First-principles data

1. an N vacancy near the interface of Si3N4 on the polar faces of Al0.25Ga0.75N, 4.0 Å into the amorphous Si3N4 from interface 2, the N face, (000-1), of Al0.25Ga0.75N against Si3N4, at a site bonded to 3 Si: HISS (remark: one site in one model; not converged with the cell's size; the same calculation in HSE06 missed its lab check) +3/+1 CTL relative to the Al0.25Ga0.75N VBM 2.48 eV